Computed values

| compound | symmetry | functional | remark | result |
|---|---|---|---|---|
| SrHfN<sub>2</sub>O<sub>8</sub> | P-3, #147 | DFT (PBEsol) | - | density ρ 5.136 g/cc; mean nearest-neighbour distance 1.534 Å; unit cell dimension a 4.636 Å; unit cell dimension c 7.334 Å; average distance from the N site to its 4 nearest neighbors 1.373 Å |
| AgNi<sub>7</sub> | R-3m, #166 | DFT (PBEsol) | - | DOS near E<sub>F</sub> (about ±0.2 eV) 1.588 states/eV per atom; spin polarisation of the electronic states near the Fermi level -77.31 %; largest atomic spin magnetic moment 0.625 μ_B |
| WTeO<sub>6</sub> | P6/mmm, #191 | PET-OMat-S (machine-learned potential) | without LO-TO splitting | highest Γ-point phonon frequency 1000 1/cm |
| Ca<sub>2</sub>Au<sub>5</sub>Al<sub>2</sub> | P4/mmm, #123 | PET-OMAD-S (machine-learned potential) | - | mean atomic volume 19.9 A^3/atom |